Crystal & Symmetry & Theory & Lattice constant a [Å] & Cell length b [Å] & c-axis lattice parameter [Å] & ρ [g cm⁻³] & Mean nearest-neighbour distance [Å] & Closest atom–atom distance [Å] \\
\hline
AgCuPdSn & Pmn2$_{1}$, #31 & DFT (PBEsol) & 4.526 & 4.987 & 5.630 & 10.36 & 2.749 & 2.740 \\